First-principles data

monoclinic HfO2 (P21/c), Ba on Hf's site next to interstitial F, in its lowest form at each charge by DFT-HSE06 (remark: it may have changed its form; not checked against measurements) => strain-induced shift in formation energy under -2% in-plane biaxial strain on (001), q = -3, EF = E_VBM 725 meV
rhombohedral LaAlO3 (R-3c), Mg on Al's site next to a vacancy of O, in its lowest form at each charge by DFT-HSE06 (remark: rough, as the host's stress is far from linear; the supercell may bias an open shell's anisotropy; it may have changed its form; not checked against measurements) => ΔE_form (-2% biaxial strain, (001) plane, q = 0) 146 meV